Compound	Symmetry	Functional	Incompressibility [GPa]
Zn4Se3S	I-42m	r2SCAN	68
In5As3S3	Pmm2, #25	r²SCAN+rVV10	37
Mn5As4	Cmc2_1, #36	r2SCAN	70
Mn3ZnC	Pm-3m, #221	r2SCAN	121
Ti2NbZn	F-43m	r2SCAN	121
K2Al2Sb2O7	P-3m1, #164	r2SCAN	52
CuMg2GaS4	I-4, #82	r2SCAN	71
K2SnAs2Se6	P-3, #147	r²SCAN+rVV10	29
1T-ZrTe2	P-3m1, #164	r²SCAN+rVV10	27
MgMnTe2	I-42d, #122	r2SCAN	39
Li2ZnSnTe4	I-42m, #121	r²SCAN+rVV10	31
CaAu2Cd5	Immm, #71	r2SCAN	60
Zn2GeS4	Pmn2_1, #31	r2SCAN	43
CuZn2GaTe4	I-42m, #121	r²SCAN+rVV10	55
NiF3	R-3, #148	r²SCAN+U	57
MnIn4	Im-3m, #229	r2SCAN	53